First-principles data

## Sn4SiCGe4 (space group Imm2)
PBEsol results
⟨dNN⟩ for Sn: 2.411 Å

## SnSi3C2Ge2 (space group Pm)
PBE results
⟨dNN⟩ for Sn: 2.248 Å

## Ge5Sn2C5 (space group Pm)
r2SCAN results
⟨dNN⟩ for Sn: 2.273 Å

## Si6CSn3Ge2 (space group Cm)
PBE results
⟨dNN⟩ for Sn: 2.583 Å
⟨dNN⟩ for Ge: 2.515 Å

## Sn2Si3CGe4 (space group Cm)
PBE results
⟨dNN⟩ for Sn: 2.436 Å

## Si6CSn5 (space group Cm)
PBE results
⟨dNN⟩ for Sn: 2.651 Å

## SnSiGe8C2 (space group Cm)
PBEsol results
⟨dNN⟩ for Sn: 2.334 Å
⟨dNN⟩ for Si: 1.887 Å